crystal & symmetry & method & remark & net magnetization [μ_B/atom] \\
\hline
tetragonal Mn13Na10P12 & P-4m2 & r2SCAN & the magnetic order is undecided & 0.14 \\
Lu2Po2Te & R-3m & HSE06+D3 & - & 0.00 \\
tetragonal FePt2Zn & P4/mmm & r2SCAN & - & 0.00 \\
cubic BaFeNbO6Sr & F-43m & r2SCAN & - & 0.00 \\